Simulation summary

| formula | symmetry | system | method | remark | mean density of states in a window of roughly ±0.4 eV centred on EF [states/eV per atom] |
|---|---|---|---|---|---|
| Ge4WPbO8 | P2/m | - | GGA-PBE | - | 0.165 |
| AuInGa4Se8 | F-43m, No. 216 | - | GGA-PBEsol | - | 0.078 |
| AgInI4 | R-3m, No. 166 | - | optB88-vdW | - | 0.851 |
| SnZnTe2 | I4/mcm, No. 140 | - | RPBE | - | 0.481 |
| W3NbS8 | P-6m2, No. 187 | under biaxial strain of +1.5% in the (0001) plane | LDA+SOC | doubtful | 0.190 |
| orthorhombic WTe2 | - | - | r2SCAN+rVV10 | - | 0.249 |
| CrN | P63mc, No. 186 | - | AM05 | - | 0.633 |
| ZrSn3S6Te2 | Cm, No. 8 | - | GGA-PBE | - | 0.219 |